Calculated properties

G0W0@ωB97X-D3(BJ)//ωB97X-D3(BJ) run on gaseous CuO2, name: copper dioxide (remark: not checked against measurements; a ground state's spin is unsure) finished: IE of occupied level 7, numbered from the top with degenerate levels merged = 12.9 eV, IE of occupied level 8, numbered from the top with degenerate levels merged = 13.4 eV, IE of occupied level 9, numbered from the top with degenerate levels merged = 13.5 eV, IE of occupied level 10, numbered from the top with degenerate levels merged = 13.6 eV, IE of occupied level 11, numbered from the top with degenerate levels merged = 14.2 eV, IE of occupied level 12, numbered from the top with degenerate levels merged = 14.9 eV
G0W0@ωB97X-D3(BJ)//ωB97X-D3(BJ) run on gaseous CHFBr, name: bromofluoromethyl radical (remark: not checked against measurements) finished: IE of occupied level 7, numbered from the top with degenerate levels merged = 17.3 eV, IE of occupied level 8, numbered from the top with degenerate levels merged = 17.6 eV, IE of occupied level 9, numbered from the top with degenerate levels merged = 18.6 eV, IE of occupied level 10, numbered from the top with degenerate levels merged = 21.8 eV, IE of occupied level 11, numbered from the top with degenerate levels merged = 22.4 eV, IE of occupied level 12, numbered from the top with degenerate levels merged = 26.1 eV
G0W0@ωB97X-D3(BJ)//ωB97X-D3(BJ) run on gaseous Fe(CO)2, name: dicarbonyliron (remark: not checked against measurements) finished: IE of occupied level 7, numbered from the top with degenerate levels merged = 16.0 eV, IE of occupied level 8, numbered from the top with degenerate levels merged = 16.1 eV, IE of occupied level 9, numbered from the top with degenerate levels merged = 19.1 eV, IE of occupied level 10, numbered from the top with degenerate levels merged = 35.0 eV
G0W0@ωB97X-D3(BJ)//ωB97X-D3(BJ) run on gaseous AuCl3, name: gold trichloride (remark: not checked against measurements) finished: IE of occupied level 7, numbered from the top with degenerate levels merged = 15.1 eV, IE of occupied level 8, numbered from the top with degenerate levels merged = 15.7 eV, IE of occupied level 9, numbered from the top with degenerate levels merged = 16.1 eV, IE of occupied level 10, numbered from the top with degenerate levels merged = 16.1 eV, IE of occupied level 11, numbered from the top with degenerate levels merged = 25.0 eV, IE of occupied level 12, numbered from the top with degenerate levels merged = 26.1 eV